the reaction CH2CHCHCH* → CHCHCHCH* + H* on Ru(0001)
functional: harmonic transition-state theory on optB88-vdW//rev-vdW-DF2
remark: the same calculation in rev-vdW-DF2 missed its lab check on barriers
base-10 logarithm of the forward reaction rate constant in s⁻¹ at 200 °C: 8.9
base-10 logarithm of the forward reaction rate constant in s⁻¹ at 300 °C: 9.5
base-10 logarithm of the forward reaction rate constant in s⁻¹ at 400 °C: 10.0
log10 of the backward rate constant in site⁻¹ s⁻¹ at 300 °C and unit coverages: 6.1

reaction Ni(Me-amd)2* → Ni(CH3NC(CH3)NCH2)(Me-amd)* + H* on Ni/Si-terminated NiSi(111), Me-amd: N,N'-dimethylacetamidinate
functional: harmonic transition-state theory on RPBE//rev-vdW-DF2
base-10 logarithm of the forward reaction rate constant in s⁻¹ at 200 °C: -1.2
base-10 logarithm of the forward reaction rate constant in s⁻¹ at 300 °C: 1.2
base-10 logarithm of the forward reaction rate constant in s⁻¹ at 400 °C: 2.9
log10 of the backward rate constant in site⁻¹ s⁻¹ at 300 °C and unit coverages: -9.5
reactive sticking coefficient at 300 °C (log10): -1.4

surface reaction Pt(CH$_{3}$)$_{2}$(CO)$_{2}$* → Pt(CH$_{2}$)(CH$_{3}$)(CO)$_{2}$* + H* on the Si-terminated PtSi(011) surface (axes b < a < c)
functional: harmonic transition-state theory on RPBE//rev-vdW-DF2
remark: the barrier may be too low, as DFT didn't follow the whole path; it probably has a faster way to split
base-10 logarithm of the forward reaction rate constant in s⁻¹ at 200 °C: 4.2
base-10 logarithm of the forward reaction rate constant in s⁻¹ at 300 °C: 5.6
base-10 logarithm of the forward reaction rate constant in s⁻¹ at 400 °C: 6.6
log10 of the backward rate constant in site⁻¹ s⁻¹ at 300 °C and unit coverages: -1.5
reactive sticking coefficient at 300 °C (log10): -10.9

reaction Ti(N(CH3)2)4* → Ti(N(CH3)2)3* + N(CH3)2* on Si-terminated C54-TiSi2(111) precovered with 8.8 Cl per nm², 1.82 nm² cell
functional: harmonic transition-state theory on RPBE//rev-vdW-DF2
remark: the surface itself rearranges; an adsorbed state may be short-lived; only a state on top of the layer, and a chemisorbed one may have been missed; the layer rearranges into a higher form than its reference, and a lower one may exist; may include a further rebuilding of the surface; only an estimate, as no saddle converged; may be too fast, as any rise to the separated fragments isn't counted; the reactant is unbound in this method, so this means little
base-10 logarithm of the forward reaction rate constant in s⁻¹ at 200 °C: -15.3
base-10 logarithm of the forward reaction rate constant in s⁻¹ at 300 °C: -11.1
base-10 logarithm of the forward reaction rate constant in s⁻¹ at 400 °C: -8.1

COH* → CO* + H* on Al/Ir-terminated IrAl(110)
functional: harmonic transition-state theory on rev-vdW-DF2
remark: this method missed its lab check on barriers; the saddle is mainly another motion than the bond's breaking
base-10 logarithm of the forward reaction rate constant in s⁻¹ at 200 °C: 4.9
base-10 logarithm of the forward reaction rate constant in s⁻¹ at 300 °C: 6.4
base-10 logarithm of the forward reaction rate constant in s⁻¹ at 400 °C: 7.4
log10 of the backward rate constant in site⁻¹ s⁻¹ at 300 °C and unit coverages: -8.7

reaction Nb(CH$_{2}$)* → Nb* + CH$_{2}$* on Si-terminated NbSi$_{2}$(10-12)
functional: harmonic transition-state theory on r2SCAN+rVV10//rev-vdW-DF2
remark: the same calculation in rev-vdW-DF2 missed its lab check on barriers
base-10 logarithm of the forward reaction rate constant in s⁻¹ at 200 °C: 3.8
base-10 logarithm of the forward reaction rate constant in s⁻¹ at 300 °C: 5.4
base-10 logarithm of the forward reaction rate constant in s⁻¹ at 400 °C: 6.5

CH$_{3}$CH$_{2}$OH* dissociation to CH$_{3}$CHOH* + H* at the (111) surface of copper
functional: harmonic transition-state theory on r2SCAN+rVV10//rev-vdW-DF2
remark: the same calculation in rev-vdW-DF2 missed its lab check on barriers
base-10 logarithm of the forward reaction rate constant in s⁻¹ at 200 °C: -0.3
base-10 logarithm of the forward reaction rate constant in s⁻¹ at 300 °C: 2.0
base-10 logarithm of the forward reaction rate constant in s⁻¹ at 400 °C: 3.5
log10 of the backward rate constant in site⁻¹ s⁻¹ at 300 °C and unit coverages: 8.4
reactive sticking coefficient at 300 °C (log10): -8.5

RhCl(PF₃)₂* + Si* → Rh(PF₃)₂* + SiCl* on Rh(111)
functional: harmonic transition-state theory on optB88-vdW//rev-vdW-DF2
remark: the same calculation in rev-vdW-DF2 missed its lab check on barriers; the saddle is only one stage's, and another may be higher; DFT didn't follow the whole path
log10 of the site-normalized forward rate constant in s⁻¹ at unit coverages, 200 °C: 9.7
log10 of the site-normalized forward rate constant in s⁻¹ at unit coverages, 300 °C: 10.3
log10 of the site-normalized forward rate constant in s⁻¹ at unit coverages, 400 °C: 10.6
log10 of the backward rate constant in site⁻¹ s⁻¹ at 300 °C and unit coverages: 8.2